Calculated properties

ordered Hf0.25Zr0.5Ti0.25O2 (#8), +0.75% biaxial strain in the (010) plane by r²SCAN → longest distance from Ti to its first shell of neighbours 2.013 Å, strain normal to the (010) plane -0.571 %
TiSi3O8 (#65), -2.4% biaxial strain in the (100) plane by GGA-PBEsol → longest distance from Ti to its first shell of neighbours 1.895 Å, strain normal to the (100) plane 1.101 %
ordered TiGe0.5Si1.5 (#13), +2% biaxial strain in the (001) plane by GGA-PBEsol → longest distance from Ti to its first shell of neighbours 3.284 Å, strain normal to the (001) plane -0.506 %
Mg3Ti2O7 (#36) by GGA-PBEsol → longest distance from Ti to its first shell of neighbours 2.041 Å
BaHfTi2O7 (#74), at 12 GPa by r²SCAN → longest distance from Ti to its first shell of neighbours 2.002 Å, change in volume -5.794 %
ordered Hf0.5Ti0.5O2 (#47), -1.2% uniaxial strain along [100] by r²SCAN → longest distance from Ti to its first shell of neighbours 2.051 Å, mean transverse strain 0.389 %
TiTa (#65), -0.8% uniaxial strain along [100] by GGA-PBEsol → longest distance from Ti to its first shell of neighbours 2.807 Å, mean transverse strain 0.331 %
Ti3CoPd2Ge3 (Amm2), +1% uniaxial strain along [001] by GGA-PBE → longest distance from Ti to its first shell of neighbours 3.046 Å, mean transverse strain -0.346 %